Formula & Case & Functional & Remark & Result \\
\hline
an O vacancy with added H near the interface of amorphous SiO2 on amorphous InGaZnO4 (model 2) & 6.6 Å into the amorphous InGaZnO4 from interface 1 & DFT-HSE06 & one site in one model; a metastable level; the glass itself may hold the carrier; the passivant doesn't stay bonded at the defect; this method missed its lab check & +2/+1 CTL referenced to the VBM of amorphous InGaZnO4 1.85 eV \\
an O vacancy with 2 N in place of 2 O beside it near the interface of amorphous Al2O3 on amorphous InGaZnO4 & 6.4 Å into the amorphous InGaZnO4 from interface 1 & HISS & one site in one model; a metastable level in HSE06; the glass itself may hold the carrier; includes a wider rearrangement of the stack; an unsure charge correction; the same calculation in HSE06 missed its lab check & +3/+2 CTL referenced to the VBM of amorphous InGaZnO4 2.77 eV \\